Simulation summary

1. D022 TiAl3 [I4/mmm]: DFT-LDA electronic density of states near the Fermi level (within about 0.4 eV) 0.452 states/eV per atom
2. SrIr2Si2 [I4/mmm]: r²SCAN-L electronic density of states near the Fermi level (within about 0.4 eV) 0.276 states/eV per atom
3. Ag₅Se [P6̄2m]: HSE06 hybrid DFT electronic density of states near the Fermi level (within about 0.4 eV) 0.174 states/eV per atom
4. Mg₂LaSi₂ [I4/mmm], As_Si center, 4.17% As: SG4 electronic density of states near the Fermi level (within about 0.4 eV) 0.425 states/eV per atom
5. NbPd₁₂Sn₃ [P4/mmm], As_Sn center (site 2 of 2), 1 in 6: DFT (PBEsol) electronic density of states near the Fermi level (within about 0.4 eV) 0.418 states/eV per atom
6. Mg2Ir3Zn6 [C2/m], neutral Ir vacancy (next to 1 Ir, 3 Mg and 8 Zn), 33-atom cell: HSE06 hybrid DFT electronic density of states near the Fermi level (within about 0.4 eV) 0.285 states/eV per atom
7. Co₇Pd₄Ni₃ [P3m1]: r2SCAN meta-GGA electronic density of states near the Fermi level (within about 0.4 eV) 0.897 states/eV per atom, spin polarisation in the vicinity of the Fermi level -62.64 %, largest on-site spin moment 2.052 Bohr magnetons
8. FeCo7 [P-6m2], Al substituting for Co (site 3 of 4), 14.3% Al: r2SCAN meta-GGA electronic density of states near the Fermi level (within about 0.4 eV) 0.728 states/eV per atom, spin polarisation in the vicinity of the Fermi level -60.58 %, net spin magnetisation per cell 13.2 Bohr magnetons, largest on-site spin moment 2.866 Bohr magnetons
9. Yb2CN2O2 [P-3m1], S substituting for N, 1 in 8: r2SCAN meta-GGA (remark: doubtful) electronic density of states near the Fermi level (within about 0.4 eV) 3.130 states/eV per atom
10. W₄Ge₃Si₅ [Amm2], Al_Si center (next to 3 Ge, 2 Si and 5 W), 20% Al: DFT-LDA electronic density of states near the Fermi level (within about 0.4 eV) 0.250 states/eV per atom
11. Ag₁₂Zn₃Sn [P4/mmm]: DFT-LDA electronic density of states near the Fermi level (within about 0.4 eV) 0.287 states/eV per atom
12. Ca₂HfZrSb₄ [P2/m], Zr_Hf (q = 0) center, 32-atom cell: revTPSS electronic density of states near the Fermi level (within about 0.4 eV) 0.271 states/eV per atom
13. Ni₇Ag₂ [P3̄1m]: HSE06 hybrid DFT electronic density of states near the Fermi level (within about 0.4 eV) 0.336 states/eV per atom, spin polarisation in the vicinity of the Fermi level -49.58 %, largest on-site spin moment 0.929 Bohr magnetons
14. Ta2Pd4Hg3 [C2/m]: vdW-DF electronic density of states near the Fermi level (within about 0.4 eV) 0.646 states/eV per atom
15. La₂RhNiB₂N₂ [P4̄m2], V_N (q = 0) center, 32-atom cell: TM electronic density of states near the Fermi level (within about 0.4 eV) 0.343 states/eV per atom
16. Hf₂Ti₃Si₄ [P2₁/c]: r2SCAN meta-GGA electronic density of states near the Fermi level (within about 0.4 eV) 0.555 states/eV per atom
17. YPt₄GaAl₂ [R3̄m], V_Y (q = 0) center, 32-atom cell: DFT (PBEsol) electronic density of states near the Fermi level (within about 0.4 eV) 0.337 states/eV per atom
18. Hf₄Ti₂Al₃C₃ [C2/c], Al_Ti (q = 0) center, 24-atom cell: DFT-LDA electronic density of states near the Fermi level (within about 0.4 eV) 0.412 states/eV per atom
19. Mg2Sc3MnS8 [R-3m]: DFT-LDA electronic density of states near the Fermi level (within about 0.4 eV) 0.164 states/eV per atom, spin polarisation in the vicinity of the Fermi level 78.00 %, largest on-site spin moment 3.637 Bohr magnetons
20. NbW₂SnS₈ [P3m1], V_S (q = 0) center (site 4 of 8), 36-atom cell: r²SCAN+rVV10 electronic density of states near the Fermi level (within about 0.4 eV) 0.145 states/eV per atom
21. Zr₂Ir₃In₂ [R3̄m], Pt_Ir center (11-fold site), 8.33% Pt: MVS electronic density of states near the Fermi level (within about 0.4 eV) 0.274 states/eV per atom
22. ZrNi₂Al₅ [I4/mmm], Hf_Zr center, 1 in 5: MS0 electronic density of states near the Fermi level (within about 0.4 eV) 0.305 states/eV per atom
23. Sr₂PdAg₃Zn₄ [P4̄m2], Hg_Zn center (site 1 of 3), 12.5% Hg: r2SCAN meta-GGA electronic density of states near the Fermi level (within about 0.4 eV) 0.433 states/eV per atom
24. Pt4Pd3Ni [C2/m]: r2SCAN meta-GGA electronic density of states near the Fermi level (within about 0.4 eV) 1.206 states/eV per atom, spin polarisation in the vicinity of the Fermi level -21.01 %, largest on-site spin moment 1.172 Bohr magnetons
25. Zr₄NbAu₃ [P4/mmm], Cd_Au center (8-fold site), 1 in 12: r²SCAN+D3(BJ)+SOC electronic density of states near the Fermi level (within about 0.4 eV) 1.074 states/eV per atom
26. TaNb₂Fe₈Al [P3m1], Co_Fe center (site 2 of 4), 1 in 24: r²SCAN+rVV10 electronic density of states near the Fermi level (within about 0.4 eV) 0.783 states/eV per atom, spin polarisation in the vicinity of the Fermi level 16.96 %, net spin magnetisation per cell 47.3 Bohr magnetons, largest on-site spin moment 2.476 Bohr magnetons
27. A15 Ta₃Au [Pm3̄n], Mn_Au center, 1 in 8: DFT (PBEsol) electronic density of states near the Fermi level (within about 0.4 eV) 1.021 states/eV per atom
28. C14 TaCo₂: HSE06 hybrid DFT (remark: doubtful: the cells may be in different spin or electronic states, so their differences needn't come from the stated change) electronic density of states near the Fermi level (within about 0.4 eV) 0.435 states/eV per atom, spin polarisation in the vicinity of the Fermi level 8.66 %
29. LuNiPb [P-62m]: r2SCAN meta-GGA electronic density of states near the Fermi level (within about 0.4 eV) 0.394 states/eV per atom
30. Pd₃Mg [Fmmm]: r2SCAN meta-GGA electronic density of states near the Fermi level (within about 0.4 eV) 0.742 states/eV per atom, G_VRH 47.10 GPa, polycrystalline Young's modulus (Hill) 127.4 GPa, Poisson's ratio ν_H in the Hill approximation 0.353, polycrystalline longitudinal sound velocity 4.709 km/s, speed of sound (shear waves, polycrystal) 2.245 km/s
31. Mg2TaPt3 [P4/mmm], Zn substituting for Mg, 1 in 8: r2SCAN meta-GGA electronic density of states near the Fermi level (within about 0.4 eV) 0.395 states/eV per atom
32. alpha-Sr2VO4 [I4/mmm], Ni substituting for V, 1 in 5: HSE06 hybrid DFT electronic density of states near the Fermi level (within about 0.4 eV) 0.035 states/eV per atom, spin polarisation in the vicinity of the Fermi level 99.99 %, net spin magnetisation per cell 4 Bohr magnetons, largest on-site spin moment 1.708 Bohr magnetons